Computed values

At the r²SCAN level, tetragonal Ni₂Si₂Y in I4/mmm shows a ΔE_f of -0.88 eV per atom. At the PET-OMAD-S (machine-learned potential) level, cubic In₂LiPt in Fm3̄m (remark: without LO-TO splitting) shows a highest optical phonon frequency at Γ of 302 cm-1. At the PBEsol level, B2 IrSc shows an elastic stiffness coefficient c12 of 177.0 GPa and an elastic stiffness coefficient c44 of 89.44 GPa. At the PBEsol level, cubic RhSbTi in F4̄3m (lattice parameters set to TiCoSb values) shows a mean distance to the closest neighbouring atom of 2.519 Å and a mean bond length between the Rh site and its 8 nearest neighbours of 2.519 Å.